crystal & space group & case & method & remark & result \\
\hline
Cs3AuBr2 & I4/mmm, no. 139 & on the lattice of Cs3AuI2 & hybrid DFT (HSE06) & - & calculated band gap 3.43 eV \\
Ba2SbAsO6 & Fm-3m, no. 225 & - & r²SCAN+rVV10 & - & calculated band gap 0.74 eV \\
Cu2GaAlTe2Se2 & C2 & - & DFT (PBEsol) & - & formation energy per atom -0.37 eV atom⁻¹ \\
BeHgS2 & P-4m2, no. 115 & -1.5% uniaxial strain along [001] & vdW-DF3-opt2 & - & cell volume per atom 19.4 Å^3/atom \\
NaHgSbSe4 & I-4 & - & MACE-MPA-0 (machine-learned potential) & doubtful: it relaxed to a cell whose proportions differ from the given one's by over 8% & B_0 12 GPa \\
W2IrRh & P4/mmm, no. 123 & - & hybrid DFT (HSE06) & - & lowest zone-centre optic mode frequency (negative when imaginary) 117.4 1/cm \\
Na2HgSe2 & I4/mmm, no. 139 & +1.6% biaxial strain in the (001) plane & GW (G0W0 from r²SCAN) & - & calculated band gap 2.86 eV \\
InGaAl2P2Sb2 & Pm, no. 6 & - & DFT (r2SCAN) & - & m_h* (harmonic average over directions) 0.231 m0; maximum zone-centre phonon frequency ω_max of the modelled cell 432.8 1/cm; enthalpy of mixing ΔH_mix from the Pmc21 end members GaAlPSb and InAlPSb 11.13 meV per atom \\